According to r²SCAN+rVV10, a single Sb adatom on clean ZrN(100) (remark: the program warned about an electronic state) has a shortest distance to an N atom at the most stable adsorption site of 2.17 Å, a perpendicular height over the clean surface's highest atom, in the most favorable site of 2.00 Å, a Bader charge q in the most favorable site of -0.49 e and an unsigned Hirshfeld spin moment of the adatom in its ground-state adsorption site of 0.00 Bohr magnetons.